| Crystal | Symmetry | System | Method | Remark | Effective mass of electrons [m0] |
|---|---|---|---|---|---|
| triclinic MgAlGaS2Se2 | No. 1 | - | mBJ | - | 0.35 |
| trigonal CsAgTeCl6 | No. 149 | - | HISS | doubtful | 1.58 |
| 2H-SnS2 | P-3m1 | sheet, 1 layer | r²SCAN+D3(BJ) | - | 0.37 |
| Zn2HfO4 | C2/m | - | r2SCAN | - | 0.36 |
| rhombohedral Ba2La2CoTe2O12 | No. 148 | - | LDA+U | - | 0.69 |
| tetragonal Rb2AsOF5 | No. 107 | - | r²SCAN+D3(BJ) | - | 0.80 |
| InAl3P2Sb2 | R3m | - | vdW-DF2 | - | 0.10 |
| Ca2HgBr6 | C2/m | - | HSE06+D3(BJ) | - | 0.42 |